Simulation summary

According to r2SCAN on HSE06 geometries, Ta on Zr's site next to a vacancy of O in monoclinic ZrO2 (space group P21/c) (charge 0, spin 1/2, on the O site with 4 Zr at a mean 2.21 Å, about C1 symmetry, nucleus: Ta with 6 O at 2.03 to 2.22 Å, part of the defect and with the most spin) has an integrated spin magnetization in the atom's Voronoi volume of 0.560 electrons.
According to LAK + defect scattering theory, a C$_\text{i}$-V$_\text{Hf}$ pair in Al$_{3}$Hf (space group No. 139) (D0_22 structure) (remark: not checked against measurements; probably only metastable against splitting into two defects) has an orientationally averaged specific residual resistivity (dilute limit) of 31.1 μΩ cm per at.%.
At the ωB97M-V//ωB97X-D3(BJ) level, the protonolysis reaction InCl$_{3}$(g) + PH$_{3}$(g) → In(PH$_{2}$)Cl$_{2}$(g) + HCl(g) (remark: this method missed its lab check on activation energies) shows an activation enthalpy at 298 K relative to the separated reactants on the singlet surface of 60.0 kJ/mol.
According to ωB97X-D3(BJ), the reactant adduct in the vapor-phase ligand-exchange step NbHF$_{4}$ + BH$_{3}$ → NbH$_{2}$F$_{3}$ + BH$_{2}$F (spin-zero state) has an entropy difference ΔS vs. free reactants (298 K, 1 bar) of -149.7 J/(mol K), a length of the extra niobium-boron bond connecting the two reaction partners of 2.43 Å, a bond order (Mayer) of the additional Nb···B bonding interaction between the reactants of 0.46, a length of the extra hydrogen-boron bond connecting the two reaction partners of 1.28 Å, a bond order (Mayer) of the additional H···B bonding interaction between the reactants of 0.57 and a Hirshfeld group charge Q of the atoms originating from the first reactant of 0.21 e.
At the RPBE on r2SCAN geometries level, Re$_\text{i}$ in tantalum disilicide (space group No. 180) (remark: not checked against measurements) shows a Re defect formation energy (reference: elemental bulk Re) of 3.98 eV.
According to LAK on r2SCAN geometries, an O atom (bonded to 3 In and 1 Ga; 3.89 Å from the defect) at interstitial H (charge -1; as a hydroxyl; nearest metals In at 2.3 Å, Zn at 2.3 Å, Zn at 2.6 Å, In at 2.7 Å and In at 2.8 Å) in a-InGaZnO (In:Ga:Zn = 3:1:1) (remark: such values missed their lab check; a learned potential made the glass; it may ionize in a larger cell; metals trap two of the electrons, and in HSE06 such forms are almost never as stable as charge +1) has a C_Q (e²qQ/h) of ¹⁷O of 2.13 MHz.
At the LAK on r2SCAN geometries level, an O atom (bonded to 4 Zn; 3.78 Å from the defect) at interstitial H (charge +1; as a hydroxyl; nearest metals Zn at 2.3 Å, Zn at 2.4 Å, In at 2.5 Å, In at 2.7 Å and Zn at 2.9 Å) in amorphous indium zinc oxide with an atomic In:Zn ratio of 1:5 (remark: such values missed their lab check; a learned potential made the glass) shows a C_Q (e²qQ/h) of ¹⁷O of 1.91 MHz.
According to ωB97X-D3(BJ), the reactant complex of the gas-phase ligand exchange RuH2Cl2 + AlH3 → RuH3Cl + AlH2Cl (triplet) has an entropy difference ΔS vs. free reactants (298 K, 1 bar) of -146.8 J/(mol K), a length of the extra ruthenium-aluminum bond connecting the two reaction partners of 2.31 Å, a bond order (Mayer) of the additional Ru···Al bonding interaction between the reactants of 0.81, a length of the extra ruthenium-hydrogen bond connecting the two reaction partners of 1.93 Å, a bond order (Mayer) of the additional Ru···H bonding interaction between the reactants of 0.33 and a length of the extra hydrogen-aluminum bond connecting the two reaction partners of 1.81 Å.
According to DFT-r2SCAN, fluorine impurity at the (11-24)[1-100] symmetric tilt boundary in hexagonal close-packed ruthenium (Γ = 1/0.65 atoms/nm²) (remark: not checked against measurements; the host has moments that may be an artifact) has a free-surface segregation energy, ΔE$_{seg}$^FS, relative to substitutional solute in bulk Ru, for the lowest-energy site on either fracture surface (negative = segregation favored) of -5.64 eV.
According to DFT-HSE06, an Au$_\text{Si}$-Cr$_\text{i}$ pair in silicon-I (charge 0, spin 3/2, about C3v symmetry, nucleus: Si with 3 Si at 2.35 to 2.36 Å, 1 Au at 2.50 Å and 1 Cr at 2.69 Å, 2.69 Å from the atom with the most spin, mean of 3 alike) (remark: may be spin-contaminated; sensitive to the k-mesh) has an integrated spin magnetization in the atom's Voronoi volume of -0.156 electrons, a s contribution to the site's PAW-sphere spin magnetisation of -0.017 electrons, a p-projected spin magnetization within the atom's PAW sphere of -0.068 electrons and a N$_{d}$↑ − N$_{d}$↓ in the atom's PAW sphere of 0.002 electrons.
At the harmonic transition-state theory on rev-vdW-DF2 level, MoO$_{2}$Br$_{2}$* dissociation into MoOBr$_{2}$* and O* on Si-terminated Mo$_{3}$Si(110) with 17.7 preadsorbed Mo atoms per nm² (1.35 nm² surface supercell) (remark: this method missed its lab check on clean surfaces' barriers; the barrier may be too high, as the path starts above the reactants' lowest state; may be too fast, as any rise to the separated fragments isn't counted) shows a log10 of the reaction probability per incident gas molecule at 300 °C of 0.0.
According to HSE06//r2SCAN+rVV10, a single Pb adatom on monolayer 1T-PtS2 (remark: the same calculation in r2SCAN+rVV10 missed its lab check on barriers; the program warned about an electronic state; may depend on the cell and k-mesh; assumes that the spin changes freely along the path) has a lowest hopping diffusion barrier of 0.174 eV.
At the HSE06 on r2SCAN geometries level, an O atom (bonded to 4 In at 2.10 to 2.17 Å) in amorphous indium zinc oxide with an atomic In:Zn ratio of 5:1 (sample 3, generated by quenching, no defect introduced) (remark: such values missed their lab check; a learned potential made the glass) shows a C_Q (e²qQ/h) of ¹⁷O of 2.12 MHz.
According to r2SCAN+rVV10, SiMe3(NMe2) adsorbed on GaAs(100)-(2×2), ending in As-S pairs (coverage 0.78 per nm², intact) has a minimum nonbonded N(ads)···As(surf) distance of 3.01 Å, a maximum adsorption-induced Si–N bond length change of 0.024 Å and a maximum adsorption-induced C–H bond length change of 0.011 Å.
At the HSE06 at r2SCAN's lattice level, a B$_\text{Al}$-Zr$_\text{Al}$ pair in 2H-aluminum nitride (charge +1, C1 symmetry, local vibrational mode: the 2nd highest of 3 found about its light atoms, mostly of atoms other than the defect's B, in a phonon gap) (remark: its lab check passed, but had no case like this; the structure may be metastable in r2SCAN; the defect has a further local mode, which wasn't calculated) shows a harmonic vibrational wavenumber of 602 cm-1.
According to DFT-r2SCAN, a free-standing 4.91 nm thick (110) film of Mo (space group Im-3m) (22 atomic layers, 300 K, current along [1-1-1], by projection on atomic spheres) has a relative surface-state contribution to the ballistic conductance (states with over 75% weight within 5 Å of the surface) of 10 %.